First-principles data

- W₂TiS₅Te (Cm, no. 8), biaxially strained by +1% in the (001) plane: HSE06+D3 longest Te bond length in the first coordination shell 2.783 Å, lattice strain Δd/d_0 of the (001) planes -0.855 %
- ordered GeSe₀.₂₅Te₀.₇₅ (Pm, no. 6), uniaxially strained by +1.6% along [100]: r2SCAN+rVV10 longest Te bond length in the first coordination shell 3.358 Å, ⟨ε_⊥⟩ 0.226 %
- Pb3SnTe4 (C2/m), -1% biaxial strain in the (001) plane: r²SCAN longest Te bond length in the first coordination shell 3.275 Å, lattice strain Δd/d_0 of the (001) planes 0.659 %
- Bi₅As₄Te (Immm, no. 71): r²SCAN longest Te bond length in the first coordination shell 3.296 Å
- Pt₂Ge₂TeSe (P2₁, no. 4), uniaxially strained by +1% along [010]: HSE longest Te bond length in the first coordination shell 2.643 Å, ⟨ε_⊥⟩ -0.196 %
- Cd6S2Se3Te (Pm), -0.8% uniaxial strain along [001]: r²SCAN longest Te bond length in the first coordination shell 2.797 Å, ⟨ε_⊥⟩ 0.252 %
- Pt2S2SeTe (P21/m), at 2 GPa: r2SCAN+D3(BJ) longest Te bond length in the first coordination shell 2.660 Å, relative volume change -6.465 %
- Hg₃Zn₃Se₄Te₂ (Cm, no. 8), biaxially strained by +0.8% in the (100) plane: HSE longest Te bond length in the first coordination shell 2.800 Å, lattice strain Δd/d_0 of the (100) planes -0.835 %
- SnPb₂TeO₄Br₂ (Amm2, no. 38), biaxially strained by -1.2% in the (100) plane: HSE longest Te bond length in the first coordination shell 1.992 Å, lattice strain Δd/d_0 of the (100) planes 0.480 %
- chromium indium telluride (CrInTe₄) (P2/m, no. 10), uniaxially strained by -3% along [010]: GGA-PBEsol longest Te bond length in the first coordination shell 3.149 Å, ⟨ε_⊥⟩ 0.924 %
- MgCdZnHgTe₄ (Pmm2, no. 25), uniaxially strained by +2% along [010]: r²SCAN longest Te bond length in the first coordination shell 2.841 Å, ⟨ε_⊥⟩ -0.655 %
- Cu₂TiSeTe₂ (Cmc2₁, no. 36), uniaxially strained by -1.5% along [010]: r²SCAN longest Te bond length in the first coordination shell 2.896 Å
- indium telluride (In₅Te₆) (C2/m, no. 12), biaxially strained by -1.5% in the (010) plane: r²SCAN longest Te bond length in the first coordination shell 3.118 Å, lattice strain Δd/d_0 of the (010) planes 1.170 %
- magnesium mercury zinc telluride (MgHg₂ZnTe₄) (Pmm2, no. 25), uniaxially strained by -3% along [001]: HSE longest Te bond length in the first coordination shell 2.837 Å, ⟨ε_⊥⟩ 1.172 %
- silicon monotelluride (C2, no. 5), uniaxially strained by +1% along [100]: HSE06+D3 longest Te bond length in the first coordination shell 2.525 Å, ⟨ε_⊥⟩ -0.470 %
- potassium strontium cadmium telluride (K₂SrCd₂Te₄) (C2/m, no. 12), biaxially strained by -1.6% in the (010) plane: HSE longest Te bond length in the first coordination shell 2.970 Å, lattice strain Δd/d_0 of the (010) planes 0.702 %
- Ti₄MoWSe₂Te₁₀ (Cm, no. 8), uniaxially strained by -1% along [010]: r2SCAN+rVV10 longest Te bond length in the first coordination shell 2.798 Å, ⟨ε_⊥⟩ 0.303 %
- Sc₄SbTe₄ (C2/m, no. 12), uniaxially strained by -1% along [001]: r²SCAN longest Te bond length in the first coordination shell 2.967 Å, ⟨ε_⊥⟩ 0.254 %
- lead magnesium mercury telluride (Pb₃MgHg₂Te₆) (Cmmm, no. 65): r²SCAN longest Te bond length in the first coordination shell 3.257 Å
- magnesium mercury zinc telluride (MgHg₂Zn₃Te₆) (Pmm2, no. 25), external pressure of 1 GPa: HSE longest Te bond length in the first coordination shell 2.805 Å, relative volume change -2.177 %
- tantalum telluride (Ta₂Te₃) (C2/m, no. 12), uniaxially strained by -1.5% along [010]: r2SCAN+D3(BJ) longest Te bond length in the first coordination shell 2.886 Å, ⟨ε_⊥⟩ 0.397 %
- HfPt₂Se₄Te₂ (Cm, no. 8), biaxially strained by +2% in the (001) plane: r2SCAN+D3(BJ) longest Te bond length in the first coordination shell 2.925 Å, lattice strain Δd/d_0 of the (001) planes -2.581 %
- Ag4TeSe2 (P1): GGA-PBEsol longest Te bond length in the first coordination shell 2.926 Å
- tin telluride (Pnma, no. 62): r2SCAN+rVV10 longest Te bond length in the first coordination shell 2.988 Å